Mo(110)-(2×1)-O (θ = 1/2, 3-fold hollow sites), surface O atom (bonded to 2 Mo, and to Si of the adsorbate; 0.5 Å above the adsorbate-free surface's top heavy atom) beside reacted Si(OEt)4 (split into C6H15O3Si (on Mo and O) and C2H5O (on Mo)), adsorption density 0.89 nm⁻² by r2SCAN+rVV10 (remark: other products may be lower) → shortest bond length O-Mo 2.12 Å, longest bond length O-Mo 2.13 Å, bond length O-Si (to the adsorbate) 1.62 Å